Calculated properties

Calculations on an adatom of Pd on free-standing monolayer 2H-MoSe2 with r²SCAN+rVV10 (remark: not checked against measurements) yield a formation energy when neutral (from fcc Pd) of 1.94 eV.
With HSE06, we obtain for Al_Mo in free-standing monolayer 2H-MoS2 (remark: not checked against measurements) a formation energy when neutral (from fcc Al and bcc Mo) of 3.44 eV.
Calculations on B on N's site beside a vacancy of N in free-standing monolayer h-BN with HSE06 (remark: depends on the cell's size; not checked against measurements) yield a formation energy when neutral (from α-B and N2 gas) of 13.06 eV, a formation energy when neutral (B-rich) of 7.72 eV and a formation energy when neutral (N-rich) of 15.73 eV.
With rev-vdW-DF2, we obtain for intralayer interstitial Mo in free-standing monolayer WSe2 (2H phase) (remark: the same atoms are lower as another defect; not checked against measurements) a formation energy when neutral (from bcc Mo) of 5.11 eV.
Calculations on tellurium atom replacing selenium in a free-standing 1T-ZrSe2 monolayer with r²SCAN+rVV10 (remark: a lower bound, as the guest's own compounds aren't counted; not checked against measurements) yield a formation energy when neutral (Zr-rich, with Te from solid Te) of -1.41 eV and a formation energy when neutral (Se-rich, with Te from solid Te) of 0.83 eV.
With r²SCAN+rVV10, we obtain for an adatom of Cl on free-standing pentagonal monolayer PdS2 (remark: not checked against measurements) a formation energy when neutral (from Cl2 gas) of -0.14 eV.
With HSE06, we obtain for Ti_W in free-standing monolayer 2H-WS2 (remark: a lower bound, as the guest's own compounds aren't counted; not checked against measurements) a formation energy when neutral (W-rich, with Ti from hcp Ti) of -0.25 eV and a formation energy when neutral (S-rich, with Ti from hcp Ti) of -3.00 eV.
Calculations on nitrogen atom replacing sulfur in a free-standing 1T-SnS2 monolayer with HSE06 (remark: not checked against measurements) yield a formation energy when neutral (from N2 gas and α-S) of 3.00 eV.
Calculations on Mn_Mo in free-standing monolayer 2H-MoTe2 with rev-vdW-DF2 (remark: its spin or shape changed in this method; not checked against measurements) yield a formation energy when neutral (from α-Mn and bcc Mo) of 1.05 eV.
Calculations on a vacancy of S beside a vacancy of S across the layer in free-standing monolayer SnS (puckered) with r²SCAN+rVV10 (remark: not checked against measurements) yield a formation energy when neutral (from α-S) of 4.14 eV, a formation energy when neutral (Sn-rich) of 2.60 eV and a formation energy when neutral (S-rich) of 4.14 eV.
With r²SCAN+rVV10, we obtain for tellurium atom replacing selenium in a free-standing 1T-HfSe2 monolayer (remark: not checked against measurements) a formation energy when neutral (from solid Te and solid Se) of 0.91 eV.
Calculations on substitutional defect Mg_In in an unsupported InSe sheet one monolayer thick with r²SCAN+rVV10 (remark: a lower bound, as the guest's own compounds aren't counted; not checked against measurements) yield a formation energy when neutral (In-rich, with Mg from hcp Mg) of 0.00 eV and a formation energy when neutral (Se-rich, with Mg from hcp Mg) of -1.20 eV.
With r²SCAN+rVV10, we obtain for Ni adatom defect on a suspended 1T-PtS2 monolayer (remark: the same atoms are lower as another defect; not checked against measurements) a formation energy when neutral (from fcc Ni) of 1.91 eV.
Calculations on substitutional defect Sb_Sn in an unsupported SnO sheet one monolayer thick with HSE06 (remark: not checked against measurements) yield a formation energy when neutral (from solid Sb and α-Sn) of 1.75 eV.
Calculations on an adatom of H on free-standing pentagonal monolayer PdSe2 with rev-vdW-DF2 (remark: not checked against measurements) yield a formation energy when neutral (from H2 gas) of 1.00 eV.
With rev-vdW-DF2, we obtain for the intra-sublayer S divacancy in free-standing 1T-phase monolayer HfS2 (remark: depends on the cell's size; not checked against measurements) a formation energy when neutral (from α-S) of 6.82 eV, a formation energy when neutral (Hf-rich) of 2.10 eV and a formation energy when neutral (S-rich) of 6.82 eV.